We ran DFT (r2SCAN) on vacancy-assisted diffusion of substitutional B on Si sites in 4H-SiC [P6<sub>3</sub>mc, no. 186] (path: the lowest for long-range travel within one plane, charge -2) (remark: a rival form or path lies close; the pair may not be bound; the supercell may bias an open shell's anisotropy; not checked against measurements) and found that its ∂E<sub>m</sub>/∂ε<sub>biax</sub> in the (001) plane, tensile strain positive is 57 meV/%, its smallest signed change in migration barrier per unit tensile strain over all orientations, uniaxial stress along [100] is -30 meV/% and its upper limit over orientations of the slope of hopping barrier versus tensile strain, uniaxial loading along [100] is 128 meV/%.

When interstitial vanadium diffusion in ferroelectric orthorhombic HfO<sub>2</sub> (path: the lowest for long-range travel along one line, charge +2) is calculated with DFT (PBEsol) (remark: depends on the cell's size; the supercell may bias an open shell's anisotropy; not checked against measurements), the ∂E<sub>m</sub>/∂ε<sub>biax</sub> in the (001) plane, tensile strain positive is 47 meV/% and the strain sensitivity of the diffusion (migration) barrier, ∂E<sub>m</sub>/∂ε, uniaxial stress along [100], tension positive is 23 meV/%.